Formula, System, Theory, Result
H2O adsorbate on Cl-modified α-cristobalite SiO2(101) (Cl: 4.9 nm⁻²), "undissociated, 0.61 molecules/nm²", r2SCAN+rVV10, shortest nonbonded distance from adsorbate O to surface Si 3.06 Å; largest change in O-H bond length on adsorption 0.003 Å
"iPrOH adsorbed on Si(100)-(2×1), with one H on each dimer atom", "undissociated, 0.85 molecules/nm²", r2SCAN+rVV10, shortest nonbonded distance from adsorbate O to surface Si 3.32 Å